First-principles data

Q: What does TPSS give for AlPtCu4 [F-43m]?
A: The heat of formation is -0.2 eV atom⁻¹.